Calculated properties

a-InGaZnO$_4$ at a low density of 5.53 g/cm³, O atom (bonded to 3 In and 1 Ga at 1.90 to 2.32 Å), defect-free, quenched sample 1 by r2SCAN meta-GGA (remark: such values missed their lab check; a learned potential made the glass) → oxygen-17 quadrupolar coupling C_Q -2.88 MHz, electric field gradient asymmetry parameter 0.75